Calculated properties

| crystal | symmetry | case | method | remark | result |
|---|---|---|---|---|---|
| LaLi5 | F-43m | - | vdW-DF-cx | - | electronic density of states near the Fermi level (within about 0.2 eV) 0.618 states/eV per atom |
| YFe2GeP | I4mm | uniaxial strain ε = -1.2% along [110] | r²SCAN | - | electronic density of states near the Fermi level (within about 0.2 eV) 0.536 states/eV per atom; strain-induced change in total energy 1.987 meV/atom; uniaxial stress (tension positive) -3.436 GPa |
| Sc3Se2S2 | C2/m | +2% uniaxial strain along [010] | GGA-PBEsol | - | electronic density of states near the Fermi level (within about 0.2 eV) 0.443 states/eV per atom; strain-induced change in total energy 2.498 meV/atom; uniaxial stress (tension positive) 1.919 GPa |
| PdAu3Sn6 | P3m1 | - | rVV10 | - | electronic density of states near the Fermi level (within about 0.2 eV) 0.419 states/eV per atom |
| CdCu4S5 | I-4 | - | optB86b-vdW | - | electronic density of states near the Fermi level (within about 0.2 eV) 0.737 states/eV per atom |
| BaSrRhPb | R3m | fixed BaSrRhGe cell | LAK | - | electronic density of states near the Fermi level (within about 0.2 eV) 0.736 states/eV per atom; mean carrier speed at the Fermi energy 2.678 10⁵ m/s |
| Co4AgTi5 | P4/mmm | - | rev-vdW-DF2 | - | electronic density of states near the Fermi level (within about 0.2 eV) 1.218 states/eV per atom; electron spin polarization in an energy window around EF 12.13 %; largest local magnetic moment (spin contribution) 0.640 μ_B |
| Co2Pt2PdNi | P4mm | - | GGA-PBEsol | - | electronic density of states near the Fermi level (within about 0.2 eV) 1.099 states/eV per atom; electron spin polarization in an energy window around EF -59.95 %; largest local magnetic moment (spin contribution) 1.891 μ_B; orbital magnetic moment of the most magnetic element 0.084 μ_B |
| ordered Ta0.625Nb0.375 | P4/mmm | (001) biaxial strain, ε = -0.75% | r²SCAN | - | electronic density of states near the Fermi level (within about 0.2 eV) 1.373 states/eV per atom; average in-plane stress (σxx + σyy)/2 (tensile > 0) -1.963 GPa |
| PbHg2Te3 | P-3m1 | at 2 GPa | HSE | - | electronic density of states near the Fermi level (within about 0.2 eV) 0.207 states/eV per atom |
| Nb3Co2NiSi3 | P3m1 | - | MS1 | - | electronic density of states near the Fermi level (within about 0.2 eV) 0.339 states/eV per atom |
| HfFePd6 | P4/mmm | -2.4% (001) biaxial strain, out-of-plane dimension fixed | r²SCAN+rVV10 | - | electronic density of states near the Fermi level (within about 0.2 eV) 0.358 states/eV per atom; electron spin polarization in an energy window around EF -14.87 %; largest local magnetic moment (spin contribution) 3.623 μ_B; orbital magnetic moment of the most magnetic element 0.049 μ_B; strain-induced change in total energy 25.25 meV/atom; average in-plane stress (σxx + σyy)/2 (tensile > 0) -11.99 GPa |
| Ti2TaCo | Ama2 | fixed Ti2TaIr cell | GGA-PBEsol | - | electronic density of states near the Fermi level (within about 0.2 eV) 1.247 states/eV per atom |
| Dy3Ag3Si2Ge | P-62m | - | PBEsol+SOC | - | electronic density of states near the Fermi level (within about 0.2 eV) 2.578 states/eV per atom; largest local magnetic moment (spin contribution) 4.592 μ_B; largest orbital moment magnitude on any atom 3.086 μ_B |
| MoIr3 | P63/mmc | - | LDA | - | electronic density of states near the Fermi level (within about 0.2 eV) 0.603 states/eV per atom |
| Sc4SiTe3 | Pm-3m | - | WC | - | electronic density of states near the Fermi level (within about 0.2 eV) 0.451 states/eV per atom |
| Ba3TaSe6 | C2/m | - | LDA | - | electronic density of states near the Fermi level (within about 0.2 eV) 0.651 states/eV per atom |
| BaPdGa6 | P4/mmm | +2% (001) biaxial strain, out-of-plane dimension fixed | r²SCAN | doubtful | electronic density of states near the Fermi level (within about 0.2 eV) 0.351 states/eV per atom |
| Sc2In2C | R-3m | - | v2-sregTM | - | electronic density of states near the Fermi level (within about 0.2 eV) 0.510 states/eV per atom |
| Sr2MnNbO6 | Fm-3m | I4/mmm starting geometry | SOGGA | - | electronic density of states near the Fermi level (within about 0.2 eV) 0.201 states/eV per atom; electron spin polarization in an energy window around EF -92.56 %; largest local magnetic moment (spin contribution) 1.957 μ_B; total-energy difference E − E_Fm-3m 0.00 meV/atom |
| Ti5Ta | Amm2 | - | MS-PBEl | - | electronic density of states near the Fermi level (within about 0.2 eV) 1.314 states/eV per atom |
| PtCo2PdNi4 | Pmmm | - | MS-PBEl | doubtful: the cells may be in different spin or electronic states, so their differences needn't come from the stated change | electronic density of states near the Fermi level (within about 0.2 eV) 0.853 states/eV per atom; electron spin polarization in an energy window around EF -66.22 %; largest local magnetic moment (spin contribution) 2.058 μ_B |
| Mo2Cr3C2 | C2/m | - | r²SCAN | doubtful: the average over energy may be far from the value at the Fermi level itself, and can even change the other way | electronic density of states near the Fermi level (within about 0.2 eV) 0.665 states/eV per atom |
| Ba3Ge2Si2 | Immm | +2.25% biaxial strain in the (001) plane, other dimensions held | r²SCAN | - | electronic density of states near the Fermi level (within about 0.2 eV) 0.523 states/eV per atom; average in-plane stress (σxx + σyy)/2 (tensile > 0) 2.107 GPa |
| delta-WN | P-6m2 | +4.5% uniaxial strain along [0001] | HSE | - | electronic density of states near the Fermi level (within about 0.2 eV) 0.463 states/eV per atom; mean carrier speed at the Fermi energy 8.033 10⁵ m/s; strain-induced change in total energy 34.23 meV/atom; uniaxial stress (tension positive) 26.16 GPa |
| V3Ni | Pm-3n | - | optB88-vdW | - | electronic density of states near the Fermi level (within about 0.2 eV) 1.507 states/eV per atom |
| Au2CuIn4 | C2/m | at 1 GPa | LDA | - | electronic density of states near the Fermi level (within about 0.2 eV) 0.368 states/eV per atom |
| δ′-Ti2N | - | +2.25% (110) biaxial strain, out-of-plane dimension fixed | LDA | - | electronic density of states near the Fermi level (within about 0.2 eV) 0.428 states/eV per atom |
| Au7Al3 | C2/m | - | r²SCAN+SOC | - | electronic density of states near the Fermi level (within about 0.2 eV) 0.230 states/eV per atom |
| FeNi7 | P-6m2 | - | BEEF-vdW | - | electronic density of states near the Fermi level (within about 0.2 eV) 1.419 states/eV per atom; electron spin polarization in an energy window around EF -77.24 %; largest local magnetic moment (spin contribution) 2.795 μ_B |
| Ir7Al3 | C2/m | - | GGA-PBEsol | - | electronic density of states near the Fermi level (within about 0.2 eV) 0.532 states/eV per atom |
| ordered TaGa0.75Al0.25 | Pmm2 | - | GGA-PBEsol | - | electronic density of states near the Fermi level (within about 0.2 eV) 0.231 states/eV per atom; Voigt–Reuss–Hill shear modulus 79.30 GPa; polycrystalline Young's modulus (Hill) 207.4 GPa; polycrystalline Poisson's ratio ν (Hill average) 0.308; longitudinal wave velocity of the polycrystalline aggregate 4.795 km/s; aggregate shear-wave velocity VS 2.526 km/s |